Computed values

PBE predicts that tetragonal Ti4MnAs (space group P4/mcc, #124) has a calculated Eg sampled on the k-grid (possibly larger than the full-zone gap, set to 0 when less than 0.1 eV) of 0.00 eV. PBE gives orthorhombic Sr4Co5As5 (space group Cmcm, #63) a calculated Eg sampled on the k-grid (possibly larger than the full-zone gap, set to 0 when less than 0.1 eV) of 0.00 eV. PBE gives Cr11MnAsP6 (space group Pm) a calculated Eg sampled on the k-grid (possibly larger than the full-zone gap, set to 0 when less than 0.1 eV) of 0.00 eV. r2SCAN gives monoclinic Mn3FeSi2O8 (space group P2_1, #4) a calculated Eg sampled on the k-grid (possibly larger than the full-zone gap, set to 0 when less than 0.1 eV) of 0.96 eV. PBE+U gives monoclinic Mn4CrO8 (space group C2/m, #12) a calculated Eg sampled on the k-grid (possibly larger than the full-zone gap, set to 0 when less than 0.1 eV) of 0.00 eV. r2SCAN predicts that Ca2NiNbO6 (space group P21/m) has a calculated Eg sampled on the k-grid (possibly larger than the full-zone gap, set to 0 when less than 0.1 eV) of 0.00 eV. PBE predicts that hexagonal DyNiAs (space group P6_3/mmc, #194) (remark: 4f levels left out) has a calculated Eg sampled on the k-grid (possibly larger than the full-zone gap, set to 0 when less than 0.1 eV) of 0.00 eV. PBE gives orthorhombic Dy2VSe5 (space group Pbam, #55) (remark: 4f levels left out) a calculated Eg sampled on the k-grid (possibly larger than the full-zone gap, set to 0 when less than 0.1 eV) of 0.00 eV. PBE+U gives ReMn2O6 (space group P42/mnm) a calculated Eg sampled on the k-grid (possibly larger than the full-zone gap, set to 0 when less than 0.1 eV) of 0.00 eV. PBE gives orthorhombic La3Fe4Al7 (space group Immm, #71) a calculated Eg sampled on the k-grid (possibly larger than the full-zone gap, set to 0 when less than 0.1 eV) of 0.00 eV. PBE predicts that V7Ru6C8 (space group P6/m) has a calculated Eg sampled on the k-grid (possibly larger than the full-zone gap, set to 0 when less than 0.1 eV) of 0.00 eV. PBE predicts that hexagonal ErMn3CoC (space group P6/mmm, #191) (remark: 4f levels left out) has a calculated Eg sampled on the k-grid (possibly larger than the full-zone gap, set to 0 when less than 0.1 eV) of 0.00 eV.